Calculations on one He atom in Ta3N5 (amorphous) (at one cell's bottleneck, in a ring of 4 Ta and 4 N atoms, centred 1.66 Å from the nearest atom of the undisturbed glass, closest contact He to N 1.94 Å) with PBE0-D3(BJ) on r²SCAN+rVV10 geometries (remark: not checked against measurements; a learned potential made the glass; counted from a lower form of the glass) yield an ETS − E_min for diffusion (TS: highest point of the easiest path through the glass, min: lowest-energy site) of 1.62 eV.
Calculations on one Ar atom in Hf2Si2O5N2 (amorphous) (at one cell's bottleneck, in a ring of 1 Hf, 5 Si, 4 N and 2 O atoms, centred 2.06 Å from the nearest atom of the undisturbed glass, closest contact Ar to O 2.43 Å) with rev-vdW-DF2 on r²SCAN+rVV10 geometries (remark: not checked against measurements; a learned potential made the glass; the energy may include a settling of the glass) yield an ETS − E_min for diffusion (TS: highest point of the easiest path through the glass, min: lowest-energy site) of 2.65 eV.